DFT results

| formula | space group | system | theory | remark | result |
|---|---|---|---|---|---|
| low quartz (silica) | - | oxygen vacancy next to an aluminum atom occupying a silicon lattice site (V_O–Al_Si), net spin 0 μB at charge +1 and 1 μB at charge 0, in a metastable form at charge 0 | DD-r²SCAN | one charge is never the lowest (negative U); one vibration describes it poorly; such barriers missed their lab check, and real ones can be far lower | Marcus activation energy for electron capture by the defect in charge state +1 0.14 eV |
| the reaction Cu(dmap)* → Cu(CH3N(CH3)CH2C(CH3)O)* + H* on Al/Cu-terminated η2-CuAl(001) (axes b < c < a) | - | dmap: 1-dimethylamino-2-propoxide | optB88-vdW//rev-vdW-DF2 | the same calculation in rev-vdW-DF2 missed its lab check; the barrier may be too low, as DFT didn't follow the whole path | forward activation barrier from the adsorbed reactant 1.45 eV |
| monoclinic ZrO2 | P21/c | Si on Zr's site next to Si on Zr's site, charge -1, spin 1/2, about C1 symmetry, nucleus: Zr with 7 O at 2.02 to 2.29 Å, 3.26 Å from the atom with the most spin | r²SCAN on HSE06 geometries | hardly checked against measurements for such a metal; this charge is never the stable one; the orbital term is left out, and may be large; the isotropic part lacks core polarization; in a test radical the isotropic part was over 25% off the all-electron value | Zr-91 spin-dipolar hyperfine constant A_dip (A∥ = A_iso + 2A_dip) -3.09 MHz |
| rock salt Zn0.67Mg0.33O with Sc on 8.33% of the cation sites and compensating vacancies on 4.17% of the cation sites | - | stress-free, one quasi-random Zn26Mg16Sc4O48 cell | HSE06 on r²SCAN+rVV10 geometries | not checked against measurements | highest occupied level relative to that of the wurtzite phase, aligned at the anions 0.23 eV; E_CBM − E_CBM(wurtzite), aligned at the anions 0.73 eV |
| baddeleyite-type hafnium oxide | - | silver in an interstitial position (Ag_i), charge +2, spin 1/2, about Ci symmetry, nucleus: O with 1 Ag at 2.07 Å and 3 Hf at 2.13 to 2.23 Å, 2.07 Å from the atom with the most spin, mean of 2 alike | HSE | - | ¹⁷O principal hyperfine coupling constant (smallest in magnitude) -4.33 MHz; oxygen-17 hyperfine interaction tensor eigenvalue with the middle absolute value -4.53 MHz; largest-magnitude principal value of the ¹⁷O hyperfine tensor -84.9 MHz; core spin-polarisation contribution to A_iso(¹⁷O) 22.7 MHz |
| C at the coincidence interface of Cu(111) with Mo(110) | - | one solute atom per 1.11 nm², matched at 10:8 surface cells, rotated by 5.3°, Mo strained by 0.3% and -1.7% | GGA-PBEsol | the same calculation in r2SCAN missed its lab check; an idealized interface, with no sites tried inside the Mo; the conductor would break within itself first | ΔW_sep per solute atom (Rice-Wang), solute on the Cu fracture surface, negative for embrittlement 1.64 eV |
| gas-phase ligand exchange TaH3Cp2 + SiH3N(CH3)2 → TaH2(N(CH3)2)Cp2 + SiH4 | - | - | transition-state theory with Eckart tunneling on PBE0-D3(BJ)//ωB97X-D3(BJ) | not checked against measurements | decadic logarithm of the reaction rate constant in cm³ per molecule per second at 100 °C in the high-pressure limit -35.6; decadic logarithm of the reaction rate constant in cm³ per molecule per second at 200 °C in the high-pressure limit -31.6; decadic logarithm of the reaction rate constant in cm³ per molecule per second at 300 °C in the high-pressure limit -29.0; decadic logarithm of the reaction rate constant in cm³ per molecule per second at 400 °C in the high-pressure limit -27.1 |
| 3C-silicon carbide | F-43m, no. 216 | silver atom occupying a silicon lattice site (Ag_Si), 3C polytype, charge -1, spin 1, about C3v symmetry, nucleus: C with 3 Si at 1.82 to 1.84 Å and 1 Ag at 2.15 Å, with the most spin, mean of 3 alike | r²SCAN on HSE06 geometries | in a test radical the isotropic part was over 25% off the all-electron value | isotropic HFCC for ¹³C 31.1 MHz; b(¹³C) (where A∥ = a + 2b) 17.2 MHz |
| rhombohedral YOF | R-3m | Ag on Y's site, with the pure elements as reservoirs | rev-vdW-DF2 with HSE06 band edges | not checked against measurements | defect formation energy E^f for a mid-gap Fermi level 9.04 eV; preferred defect charge q with the electron chemical potential at mid-gap -2 e |
| F-terminated m-HfO2(-111) (18.3 F nm⁻²) | - | reaction Hf(PMe3)* + PMe3(g) → Hf(PMe3)2* at a top Hf atom (originally bonded to 6 F; already out on the surface, 6.3 Å from its lattice site), in a rebuilt form of the surface, 1.31 nm² cell | ωB97M-V//r²SCAN+rVV10 | not checked against measurements; a state may be metastable; the surface has many rebuilt forms, and lower ones may exist; the surface is metastable, as it has a lower form | ΔE of ligand uptake -1.42 eV |
| an SnS-type monolayer of Si2SSe (Si and S above, Si and Se below) | - | in a form that is relaxed from a start with the two planes slid opposite ways, and the metals close together between the chalcogens, on the polar form's lattice | GGA-PBEsol | not checked against measurements; the gap closes away from the polar form, so it's sensitive to the k-mesh; the gap closes, so it's sensitive to the k-mesh | energy relative to the polar phase -922.87 meV per 4-atom cell |
| clean α-Al2O3(0001) | - | C atom (bonded to O and Co; C-O 1.14 Å, C-Co 1.78 Å; one of 3 alike) of intact adsorbed dicobalt hexacarbonyl tert-butylacetylene, coverage 0.73 per nm² | PBEsol ΔSCF on r²SCAN+rVV10 geometries | not checked against measurements; a bond of the surface opens; less sure, as electrons probably drifted into a level that the hole pulls down | core-level C 1s binding-energy shift (relative to C bonded to O and Co in gaseous CCTBA, a mean over 6 such atoms) -0.12 eV |